{"formula": "cubic diamond (carbon)", "case": "Si_i defect", "xc": "DFT-r2SCAN", "remark": "the spin is unsure; a lower state may be missing", "no. of unpaired e⁻ (charge +1)": 1, "no. of unpaired e⁻ (charge -1)": 1, "no. of unpaired e⁻ (charge -2)": 0.0, "μ_Si in the PAW sphere at defect charge state q = +1 [Bohr magnetons]": -0.01, "μ_Si in the PAW sphere at defect charge state q = -1 [Bohr magnetons]": -0.01}
{"formula": "amorphous SiO2 with 4.1 OH per nm²", "case": "reaction O-H* + Ru(dmbd)(CO)3 → O-Ru(CO)3(dmbd·H)* (Ru(dmbd)(CO)3 = tricarbonyl(2,3-dimethylbutadiene)ruthenium) at a full inhibitor layer of (dimethylamino)trimethylsilane (bound by SiMe3(NMe2) + H* → SiC3H9* + C2H7N; 2.8 per nm²), less one molecule per cell,, 1.45 nm² cell, gas at 10 Pa", "xc": "transition-state theory on HSE06-D3(BJ)//r²SCAN+rVV10", "remark": "not checked against measurements; one patch of a glass that a learned potential made; the product can fall back, so it assumes a further step that takes 1 s; the slab has a lower form; with estimated vibrations", "common logarithm of the net per-site reaction rate in s⁻¹ at 150 °C, competition from other reactions ignored": -22.8, "common logarithm of the net per-site reaction rate in s⁻¹ at 250 °C, competition from other reactions ignored": -21.4, "common logarithm of the net per-site reaction rate in s⁻¹ at 350 °C, competition from other reactions ignored": -20.6}
{"formula": "amorphous hydrogenated silicon nitride (SiN:H) with 20 atomic percent hydrogen (simulation cell Si44N62H26)", "case": "one Xe atom, at the diffusion-path bottleneck for a single cell, surrounding ring of 9 Si and 9 N, nearest atom of the undisturbed glass 1.68 Å from the centre, closest gas–glass pair Xe–H at 2.42 Å", "xc": "PBE0-D3(BJ) on r²SCAN+rVV10 geometries", "remark": "not checked against measurements; the glass is a bond-switching model", "permeation barrier (highest point on the lowest-barrier path through the glass, relative to the free gas) [eV]": 2.77, "ETS − E_min for diffusion (TS: highest point of the easiest path through the glass, min: lowest-energy site) [eV]": 3.35}
{"formula": "single Li atom on freestanding monolayer 1H-MoSe2 with one Mo and three adjacent Se atoms removed from the upper face", "case": "as adsorbed, incident from above, supercell with 77 atoms in the sheet", "xc": "r²SCAN+rVV10", "absolute HOMO level on the vacuum scale, atom side [eV]": -5.06, "E_LUMO vs. vacuum level on the side with the atom [eV]": -4.70}
{"formula": "orthorhombic ScRuSi", "case": "J ∥ [1-10] on (111), single crystal, Fuchs-Sondheimer-type diffuse surfaces with p = 0", "xc": "r²SCAN + a Boltzmann size-effect model", "remark": "not checked against measurements; its bulk resistivity comes from a calculation that missed its lab check", "electrical resistivity as a 5 nm thin film at 295 K [uOhm cm]": 132, "electrical resistivity as a 10 nm thin film at 295 K [uOhm cm]": 119, "electrical resistivity as a 20 nm thin film at 295 K [uOhm cm]": 113}
{"formula": "amorphous Al2O3 with 7.2 OH/nm²", "case": "gain peak (mostly the antisymmetric deformation of CH3 bonded to Si) in the infrared difference spectrum (after less before, reacting groups only, field normal to the surface, 20 cm-1 line width) of the step O-H* + SiMe3(NMe2) → O-SiMe3* + HNMe2, cell covering 1.1 square nanometres", "xc": "r²SCAN+rVV10", "remark": "not checked against measurements; one small patch, and a learned potential made the glass; the product may have lower forms", "gain in integrated IR intensity per cell, taken as that of one line of matching height [km/mol]": 1.6}
{"formula": "reaction Ti(CH3)(Cp)* → Ti(Cp)* + CH3* on Si-terminated TiSi(210) (axes b < c < a)", "xc": "rev-vdW-DF2", "remark": "this method missed its lab check", "activation energy from the adsorbed reactant [eV]": 1.26}
{"formula": "F interstitial located at the Sigma 5 (210)[001] symmetric tilt boundary in L12-ordered Al3Sc", "case": "one solute per 1.12 nm² of boundary area", "xc": "DFT-PBEsol", "remark": "not checked against measurements", "change in ideal work of separation per segregant atom, Rice-Wang thermodynamic model, segregant remaining at its as-fractured site (negative if embrittling) [eV]": -0.66}
{"formula": "(0001) surface of β-Si3N4 with NH2 and NH coverages of 6.0 and 6.0 nm⁻²", "case": "Si atom (bonded to 3 Cl and Si) of intact adsorbed Si2Cl6, surface coverage 0.67 nm⁻²", "xc": "r²SCAN on r²SCAN+rVV10 geometries", "ground-state QTAIM charge of Si [e]": 2.02, "final-state partial charge on Si from Bader analysis, including the charge of the core hole [e]": 1.37, "change in adsorbate Bader electron population from the ground state to the core-hole state (overestimates electron transfer)": 0.11}
{"formula": "gas-phase protolysis Mo(CH2CHCH2)Cp(CO)2 + N2H4 → Mo(NH2NH)Cp(CO)2 + CH3CHCH2", "xc": "PBE0-D3(BJ)//ωB97X-D3(BJ)", "remark": "the same calculation in ωB97M-V missed its lab check on transition metals' reaction enthalpies", "ΔH_rxn at 298 K [kJ mol⁻¹]": 17.1}
{"formula": "Au_3 supported on CH3-passivated Si(111), every top-layer Si atom capped by a single CH3", "case": "lowest-energy geometry found, no chemical reaction with the support", "xc": "DFT-PBEsol", "remark": "the same calculation in r2SCAN+rVV10 missed its lab check; may include a change of the surface itself", "cluster binding energy per atom vs. separated adatoms on the surface (positive = bound) [eV]": 1.20, "adatom detachment energy (one atom, final state an isolated adatom) [eV]": 1.16}
{"formula": "one Ir atom on free-standing pristine monolayer GaSe", "xc": "HSE06+rVV10 on r²SCAN+rVV10 geometries", "remark": "not checked against measurements; may not be converged; assumes that the spin changes freely", "trans-sheet penetration energy barrier measured from the deepest adsorption or binding site [eV]": 4.35}